First-principles data

## N-doped 4H-SiC (P6₃mc, 1.0×10²¹ cm⁻³, 2.08% of C sites substituted), ordered array of neutral impurities on quasi-cubic (k) sites, 4 nearest-neighbor Si, pure host's r2SCAN lattice, local symmetry 3m, spin-orbit coupling neglected
TASK on r²SCAN geometries results
remark: not checked against measurements; another form is close in energy, and other methods may prefer it
cell volume times rms matrix element of the dopant potential between conduction states separated by 1.18 Å⁻¹ and lying 0.00 eV from the band edge: 63 eV Å³